First-principles data

## WRh₃ [P6₃/mmc, #194]
optB88-vdW results
remark: doubtful: it includes the strain energy of another functional's geometry
heat of formation: -0.3 eV atom⁻¹